Calculated properties

At the HSEsol level, RbBrF (space group Fmmm, #69) shows a calculated bandgap of 3.6 eV.

According to r2SCAN+D3(BJ), NbWS3Se (space group P1) has a volume per atom of 19 Å3/atom.

According to PET-OMAD-S (machine-learned potential), intermetallic Zr3TiRh4 (space group P4/mmm, #123) has a bulk elastic modulus of 170 GPa.

According to SevenNet-l3i5 (machine-learned potential), intermetallic Ta5Fe (space group P4/mmm, #123) (remark: without LO-TO splitting) has a highest Γ-point phonon frequency of 175 1/cm.

At the HSE06 hybrid DFT level, Zr_Hg in cinnabar-type mercury selenide (substitution level 1/12) shows a calculated largest gap near EF of 0.247 eV and a calculated occupied-unoccupied gap of 0.021 eV. Experiment gives undoped HgSe (F-43m) a band gap of 0.0 eV (zero-gap material).

According to r2SCAN meta-GGA, VFr2OF5 (100) (space group I4mm, #107) (film thickness 6.3 Å) has a surface energy of 0.1 J/m^2.

According to r2SCAN50, Sn_Sb in Al5As3Sb2 (space group Cm, #8) (substitution level 1/6) has a calculated occupied-unoccupied gap of 0.000 eV.

At the HSE06 hybrid DFT level, the (001) surface of GaAl2PAs2 (space group Immm) (22.7 Å film) shows a DOS within ~0.2 eV of EF of 0.223 states/eV per atom.

At the PET-MAD-S 1.6 (machine-learned potential) level, the scandium niobium boride ScNbB3 (space group Cmcm, #63) shows a formation enthalpy of -0.9 eV per atom.

At the HSE06 hybrid DFT level, the (111) surface of Sc6Si2C (space group Fm-3m) (15.0 Å film) shows a DOS within ~0.2 eV of EF of 0.733 states/eV per atom.

According to DFT-LDA, TiMoN (space group I41md) (remark: doubtful: it includes the strain energy of another functional's geometry) has a formation enthalpy of -1.1 eV per atom.

At the PET-MAD-S 1.6 (machine-learned potential) level, intermetallic InSn3 (space group P-6m2, #187) shows a formation enthalpy of 0.2 eV per atom.

At the DFT (PBEsol) level, the lanthanum titanium manganese boride LaTiMnB2 (space group F222, #22) shows a DOS within ~0.4 eV of EF of 0.922 states/eV per atom, a spin polarization near the Fermi level of -2.58 %, a maximum atom-resolved spin moment of 1.244 μ_B and a formation energy referenced to the I4/mmm phases of LaMn2B2 and LaTi2B2 of 56.44 meV/atom.

At the EAM (force field) level, MoPtPdNi (space group P4mm) (remark: doubtful: it relaxed to a cell whose proportions differ from the given one's by over 8%; without LO-TO splitting) shows a highest Γ-point phonon frequency of 246 1/cm.

According to MACE-MPA-0 (machine-learned potential), O_N in hafnium nitride (HfN) (space group P63/mmc, #194) (substitution level 1/24) has a ΔE_sub of -1.5 eV.

According to HSE06 hybrid DFT, 1T-titanium diselenide has a DOS within ~0.4 eV of EF of 0.143 states/eV per atom.

At the DFT-LDA level, VCo2Ga (space group Fm-3m) (remark: doubtful: the smearing may have much effect on the result) shows a maximum atom-resolved spin moment of 0.788 μ_B.

According to DFT (PBEsol), Cd substituting for Ti in Ba2TiNbO6 (space group Fm-3m) (1 in 4) has a lattice parameter a of 8.129 Å, an average distance from the dopant site to its 6 nearest neighbors of 2.176 Å and a volumetric strain based on volume per atom of 3.135 %.

At the r2SCAN+rVV10 level, a neutral Mg interstitial in MgCd2SnO4 (space group Amm2) (32-atom cell) (remark: doubtful) shows a net spin magnetization integrated over the cell of 0.227 μ_B and a maximum atom-resolved spin moment of 0.070 μ_B.

At the DFT (PBEsol) level, the (100) surface of SnSi4C (space group Imm2) (7.1 Å film) shows a DOS within ~0.2 eV of EF of 0.294 states/eV per atom.

According to DFT (PBEsol), intermetallic IrCoRhAl4 (space group Amm2, #38) has a calculated bandgap of 0.0 eV.

At the DFT (PBEsol) level, Se_Te^{0} (site 5 of 6) in Zn7SeTe6 (space group R3m, #160) (42-atom simulation cell) shows a mean radial shift ⟨Δr⟩ of the defect's first neighbours (negative if inward) of -0.135 Å and a greatest distance moved by any host atom of 0.147 Å.

According to DFT (PBEsol), GdCoPbSi2 (space group Fmm2) has a mean shortest distance from Pb to any other atom of 2.492 Å.

According to HSE06+D3, an isolated sheet of thallium gold oxide TlAu3O6 (space group C2/m, #12) (2L) has a mean NN distance of 1.999 Å, an out-of-plane distance between the outermost atoms of 5.210 Å and an average interlayer spacing of 3.642 Å.